Compound  Symmetry  Case  Theory  Result
LuMgNO  P4/mmm  on the lattice of LuFeNO  r2SCAN  mean distance to the nearest neighbour 2.157 Å; mean distance from the Mg site to its 6 nearest neighbours 2.280 Å
ZrSn2SSe5  P3m1  on the lattice of TiSn2SSe5  r²SCAN+rVV10  mean distance to the nearest neighbour 2.659 Å; mean distance from the Zr site to its 6 nearest neighbours 2.675 Å
Cu1 W2  Fmmm, #69  on the lattice of W2Ag  r2SCAN  mean distance to the nearest neighbour 2.717 Å; mean distance from the Cu site to its 14 nearest neighbours 2.955 Å
Ge1 Nb1 Ni1  P63mc, #186  on the lattice of ZrNiGe  r2SCAN  mean distance to the nearest neighbour 2.492 Å; mean distance from the Nb site to its 14 nearest neighbours 2.964 Å